We ran DFT-LDA on PtVS₂Se₂ (space group P3m1, #156) and found that its average volume per atom is 18.2 Å^3/atom. When GaAuS₂ (space group I4̄2d, #122) is calculated with r2SCAN meta-GGA, the average volume per atom is 21.1 Å^3/atom. When AlBN₂ (space group Cm, #8) (biaxial ε∥ = -0.75%, (001) plane) is calculated with rev-vdW-DF2, the average volume per atom is 8.9 Å^3/atom. We ran r2SCAN meta-GGA on CdInF₃ (space group Pm3̄m, #221) and found that its average volume per atom is 17.3 Å^3/atom. When K2NaLiTeSe (space group I212121) is calculated with HSE06 hybrid DFT, the average volume per atom is 30.0 Å^3/atom. We ran GGA-PBEsol on ordered Cd₀.₅Zn₀.₅S₀.₅Se₀.₅ (space group Pm, #6) and found that its average volume per atom is 23.4 Å^3/atom. We ran PET-OMat-S (machine-learned potential) on TaTlBa₂O₆ (space group Fm3̄m, #225) (-1.6% uniaxial strain parallel to [001]) and found that its average volume per atom is 15.4 Å^3/atom. When SnPb₄SSe₄ (space group R3m, #160) is calculated with HSE06 hybrid DFT, the average volume per atom is 28.4 Å^3/atom. We ran GGA-PBEsol on InGaBP3 (space group P63mc) (-2% biaxial strain in the (0001) plane) and found that its average volume per atom is 18.1 Å^3/atom. When Ru₂CaGeAs (space group I4mm, #107) (biaxial ε∥ = +1%, (100) plane) is calculated with rVV10, the average volume per atom is 19.1 Å^3/atom. We ran r2SCAN meta-GGA on GaRuAl (space group Pmmm, #47) and found that its average volume per atom is 16.6 Å^3/atom. When Sn₂HgPb₃S₆ (space group C2/m, #12) is calculated with GGA-PBEsol, the average volume per atom is 24.6 Å^3/atom.